First-principles data

At the GGA-PBE level, BaZrNi10 (space group P6/mmm) shows a density of states within about 0.4 eV of the Fermi energy of 1.185 states/eV per atom, a spin polarization near the Fermi level of -32.45 % and a largest single-site spin moment (m_max) of 0.366 μ_B.

At the LAK level, LiLaBi₂O₇ (space group I4̄m2) (at the lattice parameters of LiLaNb₂O₇) (remark: doubtful) shows a density of states within about 0.4 eV of the Fermi energy of 0.047 states/eV per atom.

At the GGA-PBEsol level, Mg2AsO5 (space group Pnnm) (remark: doubtful) shows a density of states within about 0.4 eV of the Fermi energy of 0.479 states/eV per atom.

According to DFT-LDA, WVSn₂S₈ (space group C2/m) has a density of states within about 0.4 eV of the Fermi energy of 0.478 states/eV per atom.